Within DFT (r2SCAN), neutral V(Si) in TaTi₅C₄Si₂ [P3̄m1] (48-atom supercell) is found to have a mean outward NN displacement Δr around the defect of 0.000 angstrom and a largest displacement magnitude among host-lattice atoms of 0.165 angstrom.
A (100) thin film of CeCu₂Si₂ (approx. thickness 8 Å, La instead of the outermost Ce) was studied in PBEsol+SOC, where its electron work function equals 3.83 eV.
Zn substituting for Co (4-fold site) in Ti4Co7Ge6 [Im-3m] (1 in 14) was studied in DFT (r2SCAN), where its cell parameter a equals 7.617 angstrom, its mean dopant-site bond length (CN = 4) equals 2.452 angstrom and its per-atom volume change ΔV/V0 equals 1.038 %.
RbTlIn₂I₃Cl [Pm] was studied in DFT (PBEsol), where its average ε∞ equals 5.271 and its long-wavelength refractive index n∞ averaged over polarisation directions equals 2.296.
Within DFT (r2SCAN), the (010) surface of Sr3SSe2 [Immm] (12.3 Å film) is found to have a calculated lowest direct band-gap energy E_dir of 2.745 eV.
Within DFT (PBEsol), the (112̄0) surface plane of Mg₃Ga [P6̄m2] (7.9 Å thick) (remark: doubtful) is found to have an average DOS within approximately ±0.2 eV of the Fermi level of 0.372 states/eV per atom.
VB [P21/m] was studied in DFT (r2SCAN), where its cell parameter a equals 3.033 angstrom, its lattice constant b equals 2.960 angstrom, its lattice parameter c equals 4.283 angstrom, its density equals 5.703 g/cm³, its average nearest-neighbor distance equals 2.007 angstrom and its average distance from V to its 7 nearest neighbors equals 2.251 angstrom. When VB (CrB type, Cmcm) is measured, the density is 5.44 g/cm³ (pycnometry).
Al₂SiS [I4̄2d] was studied in hybrid DFT (HSE06), where its average volume per atom equals 21.6 Å3/atom.
YAgS₂ [C2] was studied in DFT (PBEsol) (remark: without LO-TO splitting), where its top zone-centre optical mode equals 286 1/cm.
A neutral Tl vacancy in NaLa2TlTe4 [P2/m] (32-atom cell, from the pure elements) was studied in hybrid DFT (HSE06) (remark: doubtful: it includes the strain energy of another functional's geometry), where its formation enthalpy equals 1.72 eV.
A (110) thin film of Ca₂Pd₃ (with a thickness of about 9 Å) was studied in hybrid DFT (HSE06), where its calculated bandgap energy equals 0.00 eV.
Within DFT (r2SCAN), a neutral H interstitial in La5Ga2Sn [I4/mcm] (32-atom cell) is found to have an average DOS within approximately ±0.4 eV of the Fermi level of 0.927 states/eV per atom.
Within HLE16, the (101̄0) surface plane of Sr₂CaO₃ [P3̄m1] (12.3 Å thick) is found to have an electron affinity (EA) of 2.04 eV.
The (110) surface plane of MgAg₂TeSe₄ [Imma] (8.3 Å thick) was studied in PET-OMat-S (machine-learned potential), where its surface energy γ equals 0.20 J/m².
A neutral Br-on-I antisite in KIBr6 [C2/m] (40-atom cell) was studied in hybrid DFT (HSE06), where its mean outward NN displacement Δr around the defect equals -0.133 angstrom and its largest displacement magnitude among host-lattice atoms equals 0.141 angstrom.
Within DFT (PBEsol), Mo(In) in In₂Si₂O₇ [C2/m] (on 1 of 6 sublattice sites) is found to have a ΔE_sub of 1.31 eV.